formula & symmetry & system & theory & average DOS within approximately ±0.2 eV of the Fermi level [states/eV per atom] \\
\hline
WAl & P4/nmm & (100) surface, 13.0 Å film & r²SCAN+SOC & 0.520 \\